DFT results

With LAK on r2SCAN geometries, we obtain for an O atom (bonded to 1 Ga and 2 Zn; 3.07 Å from the defect) at an O vacancy holding two H (charge 0; as two H on metals; the missing O was bonded to 1 Ga and 2 Zn; nearest metals Zn at 1.5 Å, Zn at 2.7 Å, Zn at 2.8 Å, Zn at 3.5 Å and Ga at 3.5 Å) in InGaZnO$_{4}$ in the amorphous state (remark: such values missed their lab check; a learned potential made the glass; the structure isn't a minimum in HSE06; includes a lasting rearrangement of the glass) a ¹⁷O quadrupole coupling constant (C_Q) of -2.32 MHz.